Simulation summary

r2SCAN molecular dynamics predicts that the recoil ejection of Cu from the surface of initially clean Cu(100) with 3.9 Cl atoms added per nm² (Cu launched straight out along the surface normal, E_recoil = 5.417 eV, 8×Cu-Cu + 1×Cu-Cl bonds, 1.69 Å under the highest atom, A = 1.01 nm², T = 0 K, one run) has a restoring force on Cu at 14.24 fs of 1.62 eV/Å, a restoring force on Cu at 26.28 fs of 2.16 eV/Å, a restoring force on Cu at 42.24 fs of 1.56 eV/Å, a restoring force on Cu at 60.02 fs of 1.52 eV/Å, a restoring force on Cu at 80.7 fs of 1.44 eV/Å and a restoring force on Cu at 105.93 fs of 1.23 eV/Å.